r2SCAN+rVV10 gives initially unpassivated, dimerized germanium (100) in the buckled p(2×2) structure, after adsorbing 6.3 nitrogen atoms per nm² (1.28 nm² cell) (remark: a rebuilt layer, which a real surface needn't reach; this method missed its lab check on level shifts) a vacuum level shift relative to the unmodified surface, referenced to the electrostatic potential deep in the slab of -0.10 eV.

RPBE//r2SCAN+rVV10 predicts that hydroxylated β-Ga2O3(010), with 5.8 terminal OH and 5.8 bridging OH per nm², after adsorbing 0.7 HF per nm² (1.37 nm² cell) has a vacuum level shift relative to the unmodified surface, referenced to the electrostatic potential deep in the slab of 0.22 eV.